When an O atom (bonded to 2 Ga and 2 Zn at 1.96 to 2.09 Å) in gallium zinc oxide (amorphous, 2 Ga per 1 Zn) (pristine, quenched model 4) is calculated with LAK on r²SCAN geometries (remark: such values missed their lab check; a learned potential made the glass), the ¹⁷O QCC (C_Q) is 1.85 MHz.
When an O atom (bonded to 3 In and 1 Ga at 1.84 to 2.53 Å) in indium gallium oxide (amorphous, 1 In per 2 Ga) (pristine, quenched model 4) is calculated with LAK on r²SCAN geometries (remark: such values missed their lab check; a learned potential made the glass), the ¹⁷O QCC (C_Q) is -1.44 MHz.
We ran r2SCAN on an O atom (bonded to 2 Ga and 1 Zn; 3.31 Å from the defect) at an O vacancy holding one H (charge +1; as H on metal; the missing O was bonded to 3 Ga; nearest metals Ga at 1.8 Å, Ga at 1.8 Å, Ga at 2.0 Å, Zn at 2.9 Å and Ga at 3.0 Å) in gallium zinc oxide (amorphous, 5 Ga per 1 Zn) (remark: such values missed their lab check; a learned potential made the glass) and found that its ¹⁷O QCC (C_Q) is 4.48 MHz and its electric field gradient asymmetry parameter is 0.47.
When an O atom (bonded to 3 In; 3.62 Å from the defect) at an O vacancy (charge +2; the missing O was bonded to 2 In and 1 Zn; nearest metals Zn at 1.5 Å, In at 2.1 Å, Zn at 2.7 Å, In at 2.9 Å and Zn at 3.1 Å) in indium zinc oxide (amorphous, 2 In per 1 Zn) is calculated with HSE06 on r²SCAN geometries (remark: such values missed their lab check; a learned potential made the glass), the ¹⁷O QCC (C_Q) is 5.83 MHz.
We ran r2SCAN on an O atom (bonded to 1 In and 2 Ga; to 2 In and 2 Ga without the defect; 3.73 Å from the defect) at an O vacancy holding one H (charge -1; as H on metal; the missing O was bonded to 1 In and 2 Ga; nearest metals In at 1.9 Å, Ga at 2.0 Å, Ga at 2.8 Å, Ga at 3.5 Å and Ga at 3.6 Å) in indium gallium oxide (amorphous, 1 In per 5 Ga) (remark: such values missed their lab check; a learned potential made the glass; it may ionize in a larger cell; metals trap two of the electrons, and in HSE06 such forms are almost never as stable as charge +1; the sign means little, as η is near 1) and found that its ¹⁷O QCC (C_Q) is 3.83 MHz and its electric field gradient asymmetry parameter is 0.94.
We ran LAK on r²SCAN geometries on an O atom (bonded to 2 Ga and 1 Zn; 3.44 Å from the defect) at interstitial H (charge -1; as a hydroxyl; nearest metals Zn at 2.2 Å, Zn at 2.5 Å, Ga at 2.7 Å, Ga at 2.8 Å and Ga at 3.0 Å) in gallium zinc oxide (amorphous, 1 Ga per 1 Zn) (remark: such values missed their lab check; a learned potential made the glass; metals trap two of the electrons; the sign means little, as η is near 1) and found that its ¹⁷O QCC (C_Q) is -4.00 MHz.
We ran HSE06 on r²SCAN geometries on an O atom (bonded to 4 In; 3.27 Å from the defect) at an O vacancy (charge +2; the missing O was bonded to 1 In, 1 Ga and 1 Zn; nearest metals In at 2.2 Å, Ga at 2.5 Å, Zn at 2.7 Å, Zn at 2.7 Å and In at 3.5 Å) in amorphous indium gallium zinc oxide with an atomic ratio of In:Ga:Zn = 3:2:1 (remark: such values missed their lab check; a learned potential made the glass) and found that its ¹⁷O QCC (C_Q) is 1.92 MHz.
When an O atom (bonded to 3 In and 1 Zn at 2.02 to 2.29 Å) in indium zinc oxide (amorphous, 5 In per 1 Zn) (pristine, quenched model 4) is calculated with LAK on r²SCAN geometries (remark: such values missed their lab check; a learned potential made the glass), the ¹⁷O QCC (C_Q) is 0.86 MHz.
When an O atom (bonded to 3 Ga; 2.49 Å from the defect) at an O vacancy (charge 0; the missing O was bonded to 2 In and 1 Ga; nearest metals Ga at 1.7 Å, In at 1.9 Å, In at 2.4 Å, In at 3.0 Å and Ga at 3.1 Å) in amorphous In-Ga oxide (In:Ga = 2:1) is calculated with HSE06 on r²SCAN geometries (remark: such values missed their lab check; a learned potential made the glass), the ¹⁷O QCC (C_Q) is 5.88 MHz.
When an O atom (bonded to 4 In; 3.68 Å from the defect) at interstitial H (charge -1; as a hydroxyl; nearest metals In at 2.3 Å, Ga at 2.5 Å, Ga at 2.6 Å, Ga at 2.7 Å and Zn at 3.0 Å) in amorphous indium gallium zinc oxide with an atomic ratio of In:Ga:Zn = 2:3:1 is calculated with HSE06 on r²SCAN geometries (remark: such values missed their lab check; a learned potential made the glass; metals trap two of the electrons, and in HSE06 such forms are almost never as stable as charge +1; includes a lasting rearrangement of the glass), the ¹⁷O QCC (C_Q) is -1.91 MHz.